Within GGA-PBEsol, ordered Ti3Mo1.5W0.5Al (I4mm) is found to have an enthalpy of formation of -0.22 eV/atom. Within HSE, Rh7Ir (Fm-3m) is found to have an enthalpy of formation of 0.00 eV/atom. VGe2 (I4/mmm) was studied in RPA@r²SCAN, where its enthalpy of formation equals -0.12 eV/atom. Within r²SCAN, AgPS (Pnma) is found to have an enthalpy of formation of -0.17 eV/atom. Ni3Cd2Si (R-3m) was studied in HSE, where its enthalpy of formation equals -0.24 eV/atom. ordered ZnS0.5Se0.5 (Pmn21) was studied in r²SCAN, where its enthalpy of formation equals -0.91 eV/atom. Within PET-OMat-S (machine-learned potential), WZrSi2 (P21/m) is found to have an enthalpy of formation of -0.43 eV/atom. HfAgGa (P-6m2) was studied in GGA-PBEsol, where its enthalpy of formation equals -0.30 eV/atom.